Simulation summary

* CH$_2$C(C)CH adspecies on the Si termination of tetragonal MoSi$_2$(112): rev-vdW-DF2 (remark: the surface itself rearranges) smallest bond length between C of the adsorbate and Si of the surface 1.87 Å, smallest bond length between C of the adsorbate and Mo of the surface 2.29 Å, maximum C–C bond distance in the adsorbate 1.52 Å, r(C–H) within the adsorbate 1.10 Å
* initially pristine (10-10) surface of β-Si$_3$N$_4$ in which 3.0 nitrogen atoms per nm² have each been exchanged for 3 Cl, 1.32 nm² supercell: HSE06//r2SCAN+rVV10 (remark: a rebuilt layer, which a real surface needn't reach; this coverage is unstable against its neighbours, or a lower structure was missed) valence band edge of the top half of the slab, referenced to the vacuum level -7.65 eV, lowest unoccupied state in the upper half of the slab, referenced to the vacuum level -2.32 eV
* single Au adatom at a triangular-microfacet step edge (B step) on the (111) face of Cu: transition-state theory on r2SCAN+rVV10 (remark: this method missed its lab check on barriers; only a scale, as the barrier is under 3 kT) terrace diffusion hop rate per path at 25 °C 1.2e+11 s⁻¹, terrace diffusion hop rate per path at 100 °C 1.9e+11 s⁻¹, terrace diffusion hop rate per path at 250 °C 3.2e+11 s⁻¹, terrace diffusion hop rate per path at 400 °C 4.3e+11 s⁻¹
* cubic diamond (C), Zn$_{i}$, neutral, defect concentration 1 × 10²⁰ cm⁻³: PBEsol (partly with r2SCAN force constants) + T-matrix and Boltzmann transport (remark: the same calculation in r2SCAN missed its lab check; from a small supercell, whose images affect the defect strongly) κ$_{ph}$ at T = 200 K 741 W m⁻¹ K⁻¹, κ$_{ph}$ at T = 400 K 374 W m⁻¹ K⁻¹, κ$_{ph}$ at T = 600 K 332 W m⁻¹ K⁻¹
* originally bare (10-10) face of wurtzite-type ZnO after uptake of 4.5 HF molecules per square nanometer, reaction HF(g) → HF(surface, split or whole), 1.34 nm² supercell: RPBE//r2SCAN+rVV10 (remark: not checked against measurements; a rebuilt layer, which a real surface needn't reach) mean energy change of the reaction on going from zero to this coverage -1.20 eV, average reaction energy from 3.0 per nm² to this coverage -1.04 eV
* 0.9 HCl/nm² adsorbed on hydroxylated monoclinic HfO$_2$(001) with an initial bridging-OH coverage of 7.6 nm⁻², 1.05 nm² supercell: r2SCAN+rVV10 avg. Bader partial charge, added Cl on 1 Hf -0.74 e, mean Cl-Hf bond distance for added Cl coordinated to 1 Hf 2.614 Å
* ZrO$_2$ (amorphous), one Ar atom, TS geometry at one supercell's bottleneck, centred 2.23 Å from the nearest atom of the empty host, with a closest Ar–O contact of 2.59 Å: r2SCAN+rVV10 (remark: a learned potential made the glass; bonds of the glass change; what the saddle joins is unconfirmed; the barrier is only a lower bound for its path) net Bader charge of the argon atom -0.04 e, maximum displacement d$_{max}$ of any glass atom 3.40 Å, glass-network distortion energy ΔE$_{dist}$ 3.96 eV, strain energy still stored in the matrix after removal of the gas species 3.19 eV
* 4H-SiC (P6$_3$mc, hexagonal), Vac$_{C}$–P$_{Si}$ center, most favourable atomic arrangement for each defect charge: DD-r2SCAN (remark: not checked against measurements) trace of the relaxation volume tensor for q = +1, E$_F$ at the VBM -1.9 Å^3, ΔV$_{rel}$ (q = +1, E$_F$ = E$_C$) -1.5 Å^3, strain derivative of the defect formation energy, dE_f/dε, for biaxial tension in the (001) plane, q = +1, E$_F$ at the VBM 238 meV/%, formation energy strain slope, uniaxial tension ∥ [100], q = +1, E$_F$ − E$_{VBM}$ = 0 95 meV/%